Computed values

| compound | system | method | remark | Fermi level, counted upwards from the conduction band minimum, at which the ion takes two electrons and parts into a neutral O vacancy and a distant ion (charge +1) [eV] |
|---|---|---|---|---|
| fluorine substituting for oxygen in amorphous InGaZnO₄ | at an O site originally bonded to Ga at 1.92 Å, Zn at 1.94 Å, Zn at 1.99 Å, Zn at 2.06 Å | DD-PBE0 | a learned potential made the glass; not checked against measurements; one site in one model | 0.28 |